| Formula | Symmetry | Case | Method | Remark | Result |
|---|---|---|---|---|---|
| gaseous NiOCl | - | name: chlorooxonickel | ωB97M-V//ωB97X-D3(BJ) | spin-contaminated | Cl 3p character of the orbital vacated on vertical ionization 84 %; Ni 3d character of the orbital vacated on vertical ionization 13 %; √⟨r²⟩ of the orbital emptied upon vertical ionization 1.4 angstrom |
| BC adsorbed on C54-TiSi2(111) with Si termination | - | - | rev-vdW-DF2 | this method missed its lab check | formation energy (gas-phase references: BH3, CH4, H2) 0.37 eV |
| (0001) face of AlN with three quarters of its outermost aluminum atoms bound to NH2 and the remainder to NH3 | - | Si atom (in Cl3Si; bonded to 3 Cl, and to N of the surface) of reacted SiCl4 (split into Cl3H2NSi (with NH2 from the slab, with no bond to the surface) and Cl (on Al)), adsorbate coverage of 1.00 per nm² | HSE06 ΔSCF on r²SCAN+rVV10 geometries | not checked against measurements; the slab has an unscreened polarization field; other products may be lower | Si 2p3/2 chemical shift referenced to the silicon atom bonded to 4 Cl in the free SiCl4 molecule -2.52 eV |
| clean copper (111) surface | - | reaction MoCp2H2 → MoH(C5H5)2* + H* (MoCp2H2 = bis(cyclopentadienyl)dihydridomolybdenum), 0.88 nm² surface unit cell | optB88-vdW//r²SCAN+rVV10 | r2SCAN+rVV10 missed its lab check on barriers | activation barrier from the adsorbed state 0.66 eV; saddle-point energy relative to the isolated reactants -0.56 eV |
| non-crystalline In-Zn oxide of metal composition In:Zn = 2:1 | - | In atom (bonded to 5 O at 2.10 to 2.25 Å), non-defective cell, melt-quench realization 1 | LAK on r²SCAN geometries | such values missed their lab check, which had only other elements; a learned potential made the glass; the sign means little, as η is near 1 | ¹¹⁵In C_Q -178 MHz |
| a-Si3N4 with 4.3 NH2/nm² and 4.3 NH/nm² | - | tricarbonyl(1,3-cyclohexadiene)ruthenium adsorbed on a full inhibitor layer of acetylacetone (enol) (bound by Hacac + NH2* → C5H7O2* + NH3; 3.4 per nm²), less one molecule per cell,, 1.16 nm² surface unit cell | optB88-vdW//r²SCAN+rVV10 | not checked against measurements; one patch of a glass that a learned potential made; the slab has a lower form | adsorption energy for molecular (undissociated) adsorption, negative if favorable -0.99 eV |
| magnesium monoxide | Fm-3m | brittle cleavage parallel to the (110) crystallographic plane, stepped cut, 4.20 × 5.93 Å cell | PBEsol on rescaled r²SCAN geometries | not checked against measurements | work of cleavage into two relaxed surfaces with the energetically most favourable structure found at the r2SCAN level 3.48 J/m^2 |
| the reaction Al(C2H5)3* → Al(C2H5)2* + C2H5* on Al/Ni-terminated NiAl(110) | - | - | harmonic transition-state theory on optB88-vdW//rev-vdW-DF2 | the same calculation in rev-vdW-DF2 missed its lab check on barriers | log10 kf(200 °C) in s⁻¹ 10.5; log10 kf(300 °C) in s⁻¹ 11.0; log10 kf(400 °C) in s⁻¹ 11.3; log10 of the reverse reaction rate per site in s⁻¹ at unit coverages and 300 °C 8.5; log10 of the reactive sticking probability at 300 °C 0.0 |